Simulation summary

clean W(110), reaction C4H11Si* → C4H9* + H2Si* at a full inhibitor layer of butylsilane (bound by SiH3(nBu) → SiC4H11* + ½ H2; 4.7 per nm²), 1.48 nm² surface unit cell by transition-state theory on r2SCAN+rVV10 (remark: this method missed its lab check on layers' densities and losses; a higher saddle may lie on the way; with estimated vibrations) → forward Arrhenius activation energy at 250 °C 2.16 eV, forward log10 A (A in s⁻¹, 250 °C) 13.4, log10(kf/s⁻¹) at 250 °C -7.4, log10 of the forward turnover frequency in s⁻¹ at 250 °C, neglecting the reverse reaction -7.4
bare Ru(0001), reaction C8H20NSi* → CH2* + C7H18NSi* at a full inhibitor layer of (tert-butyl)(dimethylamino)dimethylsilane (bound by SiMe2(tBu)(NMe2) → SiC8H20N* + ½ H2; 1.9 per nm²), 1.57 nm² cell by transition-state theory on optB88-vdW//r2SCAN+rVV10 (remark: r2SCAN+rVV10 missed its lab check on layers' densities and losses; other bonds change too; with estimated vibrations) → forward Arrhenius activation energy at 250 °C 0.53 eV, log10(kf/s⁻¹) at 250 °C 7.8, log10 of the forward turnover frequency in s⁻¹ at 250 °C, neglecting the reverse reaction 7.8
bare TiN(100), reaction C4H7O2* → C3H7* + CO2 at a full inhibitor layer of butanoic acid (bound by nPrCOOH → C4H7O2* + ½ H2; 5.6 per nm²), 1.78 nm² cell by transition-state theory on optB88-vdW//r2SCAN+rVV10 (remark: r2SCAN+rVV10 missed its lab check on layers' densities and losses; a higher saddle may lie on the way; with estimated vibrations) → forward Arrhenius activation energy at 250 °C 3.00 eV, log10(kf/s⁻¹) at 250 °C -15.6, log10(k_rev/s⁻¹) at 250 °C 6.6